Simulation summary

- ZnGa2S4 (Fd-3m): HSE06 calculated energy gap 2.3 eV
- Cu2C3S3 (#2): PBEsol+DMFT at 600 K with a fixed double counting, paramagnetic DMFT gap in the paramagnetic phase 0.0 eV, mass renormalisation factor within DMFT 1.00
- RuOs2O6 (#58): PBEsol+DMFT at 600 K magnetic-ion contribution to the states at the poorer edge of the DMFT gap (0 if there is no gap or a wide band sets it) 0.00 %
- MgBeS2 (#31): r2SCAN+rVV10 enthalpy of formation -1.4 eV/atom
- TaReB4 (P-6m2): r²SCAN G 223.7 GPa, modulus of elasticity 539 GPa
- CaCuCoF7 (#74): HSE06 average altermagnetic spin splitting (HSE06) 0.306 eV
- Ti2P (#62), (112) surface plane: r²SCAN surface energy per unit area 2.0 J/m2
- CsLaFe12O20 (#196): r2SCAN+U average volume per atom 15 Å³ per atom
- Ba3ScInN4 (#2): r²SCAN enthalpy of formation -0.8 eV/atom
- LaZr3N5 (Pnma): r²SCAN enthalpy of formation -1.6 eV/atom
- Ba5Sb4 (#64): r2SCAN+rVV10 compression modulus 31 GPa
- ordered BiTe0.5Se2.5 (#2): r2SCAN+rVV10 average volume per atom 29 Å³ per atom